| crystal | space group | system | method | remark | result |
|---|---|---|---|---|---|
| InAl2As3 | Pmn21 | (100) surface, 4.1 Å film | r2SCAN | - | E_vac − E_VBM 5.77 eV |
| In3Se2S2(010) surface | C2/m | 3.9 Å film | r2SCAN+D3(BJ)-ATM | - | work function Φ 5.55 eV |
| TiMo8(110) surface | I4/mmm | 13.3 Å film | vdW-DF3-opt1 | doubtful: it includes the strain energy of another functional's geometry | specific surface energy 3.10 J/m² |
| tetragonal YSF | - | As incorporated on the S sublattice, 1 in 8 | MACE-MPA-0+D3(BJ) (machine-learned potential) | - | substitutional energy 3.09 eV |
| TaW2MoP4 | P3m1 | Sb incorporated on the P sublattice (next to 3 Mo and 3 W), 1 in 16 | MS-B86bl | - | D(E) averaged from about 0.4 eV below to about 0.4 eV above EF 0.418 states/eV per atom |
| Hf3Ti9Ga4N2 | Fmmm | - | r2SCAN | - | average volume per atom 15.7 Å^3/atom |
| YF3(0001) surface | P-3c1 | 6.9 Å film | SevenNet-l3i5 (machine-learned potential) | - | specific surface energy 0.49 J/m² |
| MnPt3O6 | Cmmm | - | HISS | not the ground state | calculated maximum bandgap in the neighbourhood of the Fermi energy 1.749 eV; calculated HOMO-LUMO gap 1.749 eV; largest local magnetic moment (spin contribution) 4.507 μ_B |
| Nb3WMo2 | Cmmm | - | PBEsol | - | D(E) averaged from about 0.2 eV below to about 0.2 eV above EF 0.604 states/eV per atom; G_Hill 86.45 GPa; isotropic Young's modulus in the Voigt–Reuss–Hill (VRH) scheme 231.3 GPa; νH 0.338; polycrystalline P-wave velocity 5.642 km/s; polycrystalline shear wave velocity 2.793 km/s |
| Li2PbS2Se | Cmc21 | - | HSE06 | - | calculated energy band gap 2.21 eV |
| ordered In0.5Ga0.5S | P63mc | two-dimensional (2D) nanosheet, 1 layer | r2SCAN+D4 | doubtful | E_vac − E_VBM 6.79 eV |
| CaBi2O6 | P42/mnm | neutral O vacancy (site 1 of 2), 36-atom cell | HSE06 | - | calculated maximum bandgap in the neighbourhood of the Fermi energy 0.276 eV; calculated HOMO-LUMO gap 0.276 eV; total magnetic moment per cell 0.000 μ_B; largest local magnetic moment (spin contribution) 0.000 μ_B |